{"formula": "Sn0.625Mn0.375S", "sg": "Pnma", "case": "random alloy", "xc": "HSE06", "remark": "The cell didn't keep the structure that is given, since its atoms moved up to 1.2 Å from their sites and it was strained by 8%, so its values are those of a distorted form", "computed band gap [eV]": 1.42}
{"formula": "Cu2CdGeSe2S2", "sg": "C2", "case": "F on S's site, in the growth that favours it most", "xc": "r2SCAN with HSE06 band edges", "formation energy with Fermi level at valence band top (charge +1) [eV]": 0.57, "formation energy with Fermi level at valence band top (charge -1) [eV]": 2.25}
{"formula": "neptunium palladium silicide NpPd2Si2", "sg": "I4/mmm", "case": "(101) facet, terminated by a half-occupied layer of Np over Pd", "xc": "r2SCAN", "outer atoms move out from slab middle (Np) [Å]": -0.28}
{"formula": "ordered Hf0.5Ti0.5O2", "sg": "P2/c", "case": "point defect Nb_Ti", "xc": "r2SCAN with HSE06 band edges", "emission width at 300 K (hole capture at charge 0) [eV]": 0.64}
{"formula": "Bi10O12(SeO4)3", "sg": "C2", "case": "interstitial H, in equilibrium with the phases into which the crystal would decompose", "xc": "r2SCAN with HSE06 band edges", "formation energy with Fermi level in mid gap [eV]": 0.45}
{"formula": "baddeleyite-type HfO2", "case": "Mg_Hf-N_O", "xc": "HSE06", "remark": "the host may rearrange around Mg_Hf–N_O(+5); Mg_Hf–N_O(+5) may not be converged; shallow levels aren't counted", "highest stable charge [e]": 5}
{"formula": "4H-CSi", "case": "point defect Be_C, 2a site at (0, 0, 0.19)", "xc": "r2SCAN with HSE06 band edges", "remark": "further charges may be stable", "zero phonon line (hole capture at charge -1) [eV]": 1.82, "relaxation energy (hole capture at charge -1) [eV]": 0.37, "mean phonon energy (hole capture at charge -1) [meV]": 79, "lower bound on the Huang Rhys factor (hole capture at charge -1)": 4.7, "classical barrier to nonradiative capture (hole capture at charge -1) [eV]": 1.42, "emission peak if radiative (hole capture at charge -1) [eV]": 1.45}
{"formula": "K2NiO2", "sg": "I4/mmm", "case": "(110) surface, ending in K2NiO2 over K2NiO2, from the bulk band edges", "xc": "r2SCAN+U", "ionization energy [eV]": 4.82}